## tetragonal ordered In0.5Al0.5P0.5Sb0.5 (P-4m2)
DFT-LDA results
elastic tensor component C33: 91.25 GPa
elastic tensor component C44: 39.42 GPa
Poisson's ratio (Hill): 0.289
hardness (Vickers, empirical estimate): 4.749 GPa
longitudinal wave speed c_L in a polycrystal: 4.765 km/s
polycrystalline transverse sound velocity: 2.594 km/s

## LiCaBN2 (I-4m2)
N12 results
elastic tensor component C33: 101.4 GPa
elastic tensor component C44: 6.46 GPa
Poisson's ratio (Hill): 0.405
longitudinal wave speed c_L in a polycrystal: 6.801 km/s
polycrystalline transverse sound velocity: 2.715 km/s
Θ_D (elastic): 365.6 K

## trigonal SnIn4Te7 (P-3m1)
rVV10 results
elastic tensor component C33: 39.35 GPa
elastic tensor component C44: 8.07 GPa
Poisson's ratio (Hill): 0.357

## tetragonal ScTaAg (P4/nmm)
DFT (PBEsol) results
elastic tensor component C33: 166.2 GPa
elastic tensor component C44: 57.23 GPa
Drude plasma energy ħω_p averaged over directions: 3.715 eV
ab-plane unscreened plasma frequency: 3.864 eV
Drude ħω_p (c-axis component): 3.398 eV
direction-averaged ρλ: 15.04 10⁻¹⁶ Ω m²

## trigonal SrLa (P-3m1)
hybrid DFT (HSE06) results
elastic tensor component C33: 39.21 GPa
elastic tensor component C44: 5.55 GPa
Poisson's ratio (Hill): 0.311
longitudinal wave speed c_L in a polycrystal: 2.627 km/s
polycrystalline transverse sound velocity: 1.377 km/s
Θ_D (elastic): 127.2 K

## tetragonal SrGaAlS4 (P4/nbm)
CAM-B3LYP results
elastic tensor component C33: 120.2 GPa
elastic tensor component C44: 20.90 GPa
Poisson's ratio (Hill): 0.242
longitudinal wave speed c_L in a polycrystal: 4.699 km/s
polycrystalline transverse sound velocity: 2.740 km/s
Θ_D (elastic): 311.9 K

## Sc3Rh2Zn (P4/mmm)
hybrid DFT (HSE06) results
elastic tensor component C33: 156.7 GPa
elastic tensor component C44: 65.62 GPa
Poisson's ratio (Hill): 0.281
longitudinal wave speed c_L in a polycrystal: 5.463 km/s
polycrystalline transverse sound velocity: 3.015 km/s
Θ_D (elastic): 387.1 K

## tetragonal TaMo2W3 (P4/mmm)
DFT (PBEsol) results
elastic tensor component C33: 489.1 GPa
elastic tensor component C44: 116.0 GPa
Drude plasma energy ħω_p averaged over directions: 7.204 eV
ab-plane unscreened plasma frequency: 7.296 eV
Drude ħω_p (c-axis component): 7.016 eV
direction-averaged ρλ: 8.412 10⁻¹⁶ Ω m²

## tetragonal Mg6LaHf (P4/mmm)
DFT (PBEsol) results
elastic tensor component C33: 65.68 GPa
elastic tensor component C44: 43.77 GPa
Poisson's ratio (Hill): 0.223
longitudinal wave speed c_L in a polycrystal: 4.564 km/s
polycrystalline transverse sound velocity: 2.726 km/s
Θ_D (elastic): 313.8 K

## rhombohedral AgCuAl2 (R3m)
DFT (PBEsol) results
elastic tensor component C33: 226.1 GPa
elastic tensor component C44: 40.56 GPa
Drude plasma energy ħω_p averaged over directions: 7.333 eV
ab-plane unscreened plasma frequency: 7.462 eV
Drude ħω_p (c-axis component): 7.068 eV
direction-averaged ρλ: 9.254 10⁻¹⁶ Ω m²

## hexagonal Ti3CuN (P63/mmc)
DFT (PBEsol) results
elastic tensor component C33: 301.4 GPa
elastic tensor component C44: 48.63 GPa
Poisson's ratio (Hill): 0.285
longitudinal wave speed c_L in a polycrystal: 6.774 km/s
polycrystalline transverse sound velocity: 3.714 km/s
Θ_D (elastic): 523.8 K

## trigonal HfMo3C2N2 (P-3m1)
DFT (PBEsol) results
elastic tensor component C33: 762.0 GPa
elastic tensor component C44: 231.4 GPa
Poisson's ratio (Hill): 0.221
longitudinal wave speed c_L in a polycrystal: 7.886 km/s
polycrystalline transverse sound velocity: 4.722 km/s
Θ_D (elastic): 709.9 K

## rhombohedral Lu2YBiO6 (R3)
DFT (PBEsol) results
elastic tensor component C33: 160.2 GPa
elastic tensor component C44: 61.76 GPa
Poisson's ratio (Hill): 0.314
longitudinal wave speed c_L in a polycrystal: 5.007 km/s
polycrystalline transverse sound velocity: 2.606 km/s
Θ_D (elastic): 357.9 K

## tetragonal CaZn2Ag2 (I4/mmm)
DFT (PBEsol) results
elastic tensor component C33: 103.5 GPa
elastic tensor component C44: 27.00 GPa
Drude plasma energy ħω_p averaged over directions: 6.534 eV
ab-plane unscreened plasma frequency: 6.398 eV
Drude ħω_p (c-axis component): 6.798 eV
direction-averaged ρλ: 10.27 10⁻¹⁶ Ω m²

## hexagonal Sr2PdGa3 (P-6m2)
hybrid DFT (HSE06) results
elastic tensor component C33: 40.34 GPa
elastic tensor component C44: 25.71 GPa
Poisson's ratio (Hill): 0.313
longitudinal wave speed c_L in a polycrystal: 3.644 km/s
polycrystalline transverse sound velocity: 1.901 km/s
Θ_D (elastic): 215.7 K

## Ta3Cr5 (P4/mmm)
DFT (PBEsol) results
elastic tensor component C33: 400.8 GPa
elastic tensor component C44: 62.83 GPa
Poisson's ratio (Hill): 0.343
longitudinal wave speed c_L in a polycrystal: 5.404 km/s
polycrystalline transverse sound velocity: 2.640 km/s
Θ_D (elastic): 369.9 K

## tetragonal LaCuAl2Ga (I4mm)
DFT (PBEsol) results
elastic tensor component C33: 138.2 GPa
elastic tensor component C44: 72.12 GPa
Poisson's ratio (Hill): 0.233
longitudinal wave speed c_L in a polycrystal: 5.414 km/s
polycrystalline transverse sound velocity: 3.194 km/s
Θ_D (elastic): 395.8 K

## tetragonal Ca3In2Al (P4/mmm)
DFT (PBEsol) results
elastic tensor component C33: 50.92 GPa
elastic tensor component C44: 44.10 GPa
Drude plasma energy ħω_p averaged over directions: 5.759 eV
ab-plane unscreened plasma frequency: 5.814 eV
Drude ħω_p (c-axis component): 5.647 eV
direction-averaged ρλ: 12.82 10⁻¹⁶ Ω m²

## tetragonal VPd7 (I4/mmm)
hybrid DFT (HSE06) results
elastic tensor component C33: 248.0 GPa
elastic tensor component C44: 93.51 GPa
Poisson's ratio (Hill): 0.331
longitudinal wave speed c_L in a polycrystal: 4.991 km/s
polycrystalline transverse sound velocity: 2.511 km/s
Θ_D (elastic): 343.3 K

## hexagonal Ti4ZnAlN2 (P-6m2)
DFT (PBEsol) results
elastic tensor component C33: 278.2 GPa
elastic tensor component C44: 116.0 GPa
Poisson's ratio (Hill): 0.213
longitudinal wave speed c_L in a polycrystal: 7.847 km/s
polycrystalline transverse sound velocity: 4.741 km/s
Θ_D (elastic): 667.1 K

## trigonal Sn3TeS2Se3 (P3m1)
rVV10 results
elastic tensor component C33: 32.41 GPa
elastic tensor component C44: 8.38 GPa
Poisson's ratio (Hill): 0.309

## hexagonal Ti4N2PSe (P-6m2)
DFT (PBEsol) results
elastic tensor component C33: 361.6 GPa
elastic tensor component C44: 159.1 GPa
Poisson's ratio (Hill): 0.229
longitudinal wave speed c_L in a polycrystal: 8.148 km/s
polycrystalline transverse sound velocity: 4.833 km/s
Θ_D (elastic): 691.1 K

## rhombohedral RbMgN3O6 (R3)
DFT (PBEsol) results
elastic tensor component C33: 61.44 GPa
elastic tensor component C44: 16.08 GPa
Poisson's ratio (Hill): 0.302
longitudinal wave speed c_L in a polycrystal: 4.236 km/s
polycrystalline transverse sound velocity: 2.255 km/s
Θ_D (elastic): 322.4 K

## tetragonal BaAg2Si2 (I4/mmm)
DFT (r2SCAN) results
elastic tensor component C33: 115.9 GPa
elastic tensor component C44: 50.95 GPa
Poisson's ratio (Hill): 0.260
longitudinal wave speed c_L in a polycrystal: 4.452 km/s
polycrystalline transverse sound velocity: 2.536 km/s
Θ_D (elastic): 300.5 K

## tetragonal PdCd2 (I4/mcm)
DFT (PBEsol) results
elastic tensor component C33: 109.7 GPa
elastic tensor component C44: 33.97 GPa
Γ-point frequency of the computational cell's topmost phonon branch: 218.4 cm-1
Drude plasma energy ħω_p averaged over directions: 5.704 eV
ab-plane unscreened plasma frequency: 6.382 eV
Drude ħω_p (c-axis component): 4.019 eV

## rhombohedral Sr2AuN (R-3m)
DFT (PBEsol) results
elastic tensor component C33: 90.14 GPa
elastic tensor component C44: 29.02 GPa
Poisson's ratio (Hill): 0.279
longitudinal wave speed c_L in a polycrystal: 3.459 km/s
polycrystalline transverse sound velocity: 1.916 km/s
Θ_D (elastic): 222.4 K

## BaYZn (P4/mmm)
DFT (PBEsol) results
elastic tensor component C33: 46.21 GPa
elastic tensor component C44: 20.65 GPa
Drude plasma energy ħω_p averaged over directions: 2.947 eV
ab-plane unscreened plasma frequency: 3.312 eV
Drude ħω_p (c-axis component): 2.027 eV
direction-averaged ρλ: 18.47 10⁻¹⁶ Ω m²

## tetragonal Ti5Re3 (P4/mmm)
DFT (PBEsol) results
elastic tensor component C33: 262.1 GPa
elastic tensor component C44: 46.35 GPa
Poisson's ratio (Hill): 0.349
longitudinal wave speed c_L in a polycrystal: 4.936 km/s
polycrystalline transverse sound velocity: 2.378 km/s
Θ_D (elastic): 320.7 K

## tetragonal SrZrPd2 (P4/mmm)
hybrid DFT (HSE06) results
elastic tensor component C33: 130.2 GPa
elastic tensor component C44: 20.46 GPa
Poisson's ratio (Hill): 0.315
longitudinal wave speed c_L in a polycrystal: 3.999 km/s
polycrystalline transverse sound velocity: 2.078 km/s
Θ_D (elastic): 246.3 K

## trigonal ZrWSSe3 (P3m1)
rVV10 results
elastic tensor component C33: 51.76 GPa
elastic tensor component C44: 7.41 GPa
Poisson's ratio (Hill): 0.305

## tetragonal GaBP2 (P-4m2)
DFT (PBEsol) results
elastic tensor component C33: 228.3 GPa
elastic tensor component C44: 100.4 GPa
Poisson's ratio (Hill): 0.212
hardness (Vickers, empirical estimate): 12.65 GPa
longitudinal wave speed c_L in a polycrystal: 7.742 km/s
polycrystalline transverse sound velocity: 4.680 km/s

## tetragonal ordered YHfGe0.5Si0.5 (P4mm)
DFT (PBEsol) results
elastic tensor component C33: 183.4 GPa
elastic tensor component C44: 49.90 GPa
Drude plasma energy ħω_p averaged over directions: 2.868 eV
Drude ħω_p (c-axis component): 1.459 eV
direction-averaged ρλ: 19.17 10⁻¹⁶ Ω m²
bulk resistivity × MFP, basal plane: 14.39 10⁻¹⁶ Ω m²